Cu3FeO6 (Cmmm, No. 65) / r2SCAN+U shifted to the HSE06 gap / refractive index at long wavelengths: 3.24 / electronic permittivity: 10.5 / refractive index at 589 nm: 4.55 / birefringence at long wavelengths: 0.436 / birefringence at 589 nm: 0.678 / onset of direct absorption at 1 per μm: 1.95 eV
Sr4OI6 (P63mc) / r2SCAN+rVV10 shifted to the HSE06 gap / refractive index at long wavelengths: 2.03 / electronic permittivity: 4.12 / refractive index at 589 nm: 2.09 / birefringence at long wavelengths: 0.004 / birefringence at 589 nm: 0.004 / Abbe number: 23
SrCa3N2Br2 (Pm) / r2SCAN shifted to the HSE06 gap / refractive index at long wavelengths: 2.09 / electronic permittivity: 4.38 / refractive index at 589 nm: 2.18 / birefringence at long wavelengths: 0.029 / birefringence at 589 nm: 0.030 / Abbe number: 15
C18H12F4 (P-1) / r2SCAN+rVV10 shifted to the HSE06 gap / refractive index at long wavelengths: 2.15 / electronic permittivity: 4.63 / birefringence at long wavelengths: 1.372 / birefringence at 589 nm: 3.221 / onset of direct absorption at 1 per μm: 2.25 eV / computed onset above band gap: 0.09 eV
C7H9NO2S (P1, No. 1) / r2SCAN+rVV10 shifted to the HSE06 gap / refractive index at long wavelengths: 1.73 / electronic permittivity: 3.00 / refractive index at 589 nm: 1.77 / birefringence at long wavelengths: 0.182 / birefringence at 589 nm: 0.211 / Abbe number: 27
ZrF4 (I41/amd) / r2SCAN shifted to the HSE06 gap / refractive index at long wavelengths: 1.61 / electronic permittivity: 2.58 / refractive index at 589 nm: 1.62 / birefringence at long wavelengths: 0.042 / birefringence at 589 nm: 0.043 / Abbe number: 74 [observed: ZrF4 (phase not stated): refractive index 1.59 (monoclinic)]
KNiBr3 (P6_3/mmc, No. 194) / r2SCAN+U+rVV10 shifted to the HSE06 gap / refractive index at long wavelengths: 1.88 / electronic permittivity: 3.54 / refractive index at 589 nm: 1.94 / birefringence at long wavelengths: 0.023 / birefringence at 589 nm: 0.025 / Abbe number: 21
LaTcO4Cl (C2/m, No. 12) / r2SCAN shifted to the HSE06 gap / refractive index at long wavelengths: 1.96 / electronic permittivity: 3.83 / refractive index at 589 nm: 1.99 / birefringence at long wavelengths: 0.160 / birefringence at 589 nm: 0.193 / onset of direct absorption at 1 per μm: 1.96 eV
Sb3O4F (Cc) / r2SCAN shifted to the HSE06 gap / refractive index at long wavelengths: 2.02 / electronic permittivity: 4.10 / refractive index at 589 nm: 2.10 / birefringence at long wavelengths: 0.111 / birefringence at 589 nm: 0.130 / Abbe number: 20
C14H20N2NiO8S2 (P-1) / r2SCAN+rVV10 shifted to the HSE06 gap / refractive index at long wavelengths: 1.77 / electronic permittivity: 3.15 / refractive index at 589 nm: 1.82 / birefringence at long wavelengths: 0.385 / birefringence at 589 nm: 0.440 / Abbe number: 24
FrSeO2F (P2_1/m, No. 11) / r2SCAN shifted to the HSE06 gap / refractive index at long wavelengths: 1.63 / electronic permittivity: 2.66 / refractive index at 589 nm: 1.65 / birefringence at long wavelengths: 0.144 / birefringence at 589 nm: 0.156 / Abbe number: 41
SrWN3 (C2/m) / r2SCAN shifted to the HSE06 gap / refractive index at long wavelengths: 2.58 / electronic permittivity: 6.67 / refractive index at 589 nm: 2.96 / birefringence at long wavelengths: 0.440 / birefringence at 589 nm: 0.984 / onset of direct absorption at 1 per μm: 2.30 eV
Rb2MnHf2Se6 (C2/m, No. 12) / r2SCAN+rVV10 shifted to the HSE06 gap / refractive index at long wavelengths: 2.49 / electronic permittivity: 6.22 / refractive index at 589 nm: 2.84 / birefringence at long wavelengths: 0.291 / birefringence at 589 nm: 0.572 / onset of direct absorption at 1 per μm: 2.25 eV
SrCaPb2Cl8 (P2/m) / r2SCAN+rVV10 shifted to the HSE06 gap / refractive index at long wavelengths: 1.84 / electronic permittivity: 3.38 / refractive index at 589 nm: 1.88 / birefringence at long wavelengths: 0.052 / birefringence at 589 nm: 0.057 / Abbe number: 27
In2SnSe3 (P2_1/m, No. 11) / r2SCAN+rVV10 shifted to the HSE06 gap / refractive index at long wavelengths: 3.64 / electronic permittivity: 13.2 / refractive index at 589 nm: 3.71 / birefringence at long wavelengths: 0.662 / birefringence at 589 nm: 0.878 / onset of direct absorption at 1 per μm: 0.92 eV
Fe4O5F3 (Pc, No. 7) / r2SCAN+U shifted to the HSE06 gap / refractive index at long wavelengths: 2.39 / electronic permittivity: 5.69 / refractive index at 589 nm: 3.31 / birefringence at long wavelengths: 0.294 / birefringence at 589 nm: 1.083 / onset of direct absorption at 1 per μm: 2.11 eV
C8H7KS2 (P2_1/c, No. 14) / r2SCAN+rVV10 shifted to the HSE06 gap / refractive index at long wavelengths: 1.89 / electronic permittivity: 3.58 / refractive index at 589 nm: 2.00 / birefringence at long wavelengths: 0.253 / birefringence at 589 nm: 0.325 / Abbe number: 8.8
FrBrF2 (R-3m, No. 166) / r2SCAN shifted to the HSE06 gap / refractive index at long wavelengths: 1.53 / electronic permittivity: 2.34 / refractive index at 589 nm: 1.55 / birefringence at long wavelengths: 0.258 / birefringence at 589 nm: 0.279 / Abbe number: 43
lutetium oxyselenide (P-3m1, No. 164) / r2SCAN shifted to the HSE06 gap / refractive index at long wavelengths: 2.29 / electronic permittivity: 5.25 / refractive index at 589 nm: 2.36 / birefringence at long wavelengths: 0.032 / birefringence at 589 nm: 0.033 / Abbe number: 25
(C6H8N2)(C6I2F4) (P-1, No. 2) / r2SCAN+rVV10 shifted to the HSE06 gap / refractive index at long wavelengths: 1.82 / electronic permittivity: 3.30 / refractive index at 589 nm: 1.87 / birefringence at long wavelengths: 0.390 / birefringence at 589 nm: 0.436 / Abbe number: 22
orthorhombic iron disilicide / r2SCAN shifted to the HSE06 gap / refractive index at long wavelengths: 4.20 / electronic permittivity: 17.6 / refractive index at 589 nm: 5.97 / birefringence at long wavelengths: 0.096 / birefringence at 589 nm: 0.310 / onset of direct absorption at 1 per μm: 1.88 eV [observed: refractive index 5.6 (β), electronic permittivity 23 (β)]
(H5O2)(BF4) (P21/c) / r2SCAN+rVV10 shifted to the HSE06 gap / refractive index at long wavelengths: 1.37 / electronic permittivity: 1.86 / refractive index at 589 nm: 1.37 / birefringence at long wavelengths: 0.015 / birefringence at 589 nm: 0.015 / Abbe number: 130
Rb2BeTiSe4 (Fddd, No. 70) / r2SCAN+rVV10 shifted to the HSE06 gap / refractive index at long wavelengths: 2.17 / electronic permittivity: 4.70 / refractive index at 589 nm: 2.32 / birefringence at long wavelengths: 0.199 / birefringence at 589 nm: 0.298 / onset of direct absorption at 1 per μm: 2.83 eV
Na2Ca3CeSe6 (C2/m) / r2SCAN+rVV10 shifted to the HSE06 gap / refractive index at long wavelengths: 2.39 / electronic permittivity: 5.70 / refractive index at 589 nm: 2.78 / birefringence at long wavelengths: 0.083 / birefringence at 589 nm: 0.178 / onset of direct absorption at 1 per μm: 2.22 eV
LaBiO2Se (P2_1/m, No. 11) / r2SCAN shifted to the HSE06 gap+SOC / refractive index at long wavelengths: 2.58 / electronic permittivity: 6.67 / refractive index at 589 nm: 2.82 / birefringence at long wavelengths: 0.109 / birefringence at 589 nm: 0.134 / Abbe number: 7.2
C10H10Cl2O3 (P21) / r2SCAN+rVV10 shifted to the HSE06 gap / refractive index at long wavelengths: 1.74 / electronic permittivity: 3.03 / refractive index at 589 nm: 1.78 / birefringence at long wavelengths: 0.267 / birefringence at 589 nm: 0.297 / Abbe number: 29
YNpBr6 (C2, No. 5) / r2SCAN+rVV10 shifted to the HSE06 gap / refractive index at long wavelengths: 1.83 / electronic permittivity: 3.35 / refractive index at 589 nm: 1.87 / birefringence at long wavelengths: 0.060 / birefringence at 589 nm: 0.074 / Abbe number: 27
Fr2PaBr6 (Fm-3m, No. 225) / r2SCAN+rVV10 shifted to the HSE06 gap / refractive index at long wavelengths: 1.77 / electronic permittivity: 3.12 / refractive index at 589 nm: 1.79 / Abbe number: 41 / onset of direct absorption at 1 per μm: 4.43 eV / computed onset above band gap: 1.13 eV
RbTlBeCl4 (P2_1/m, No. 11) / r2SCAN shifted to the HSE06 gap+SOC / refractive index at long wavelengths: 1.79 / electronic permittivity: 3.19 / refractive index at 589 nm: 1.82 / birefringence at long wavelengths: 0.017 / birefringence at 589 nm: 0.021 / Abbe number: 32
Ba2MnSi2O7 (C2/c) / r2SCAN+U shifted to the HSE06 gap / refractive index at long wavelengths: 1.71 / electronic permittivity: 2.94 / refractive index at 589 nm: 1.73 / birefringence at long wavelengths: 0.010 / birefringence at 589 nm: 0.010 / Abbe number: 54
C7H9N3O2 (P-1, No. 2) / r2SCAN+rVV10 shifted to the HSE06 gap / refractive index at long wavelengths: 1.83 / electronic permittivity: 3.35 / refractive index at 589 nm: 1.92 / birefringence at long wavelengths: 0.714 / birefringence at 589 nm: 0.874 / onset of direct absorption at 1 per μm: 3.68 eV
C11H7ClO3 (P-1) / r2SCAN+rVV10 shifted to the HSE06 gap / refractive index at long wavelengths: 1.89 / electronic permittivity: 3.56 / refractive index at 589 nm: 1.99 / birefringence at long wavelengths: 0.656 / birefringence at 589 nm: 0.829 / Abbe number: 8.9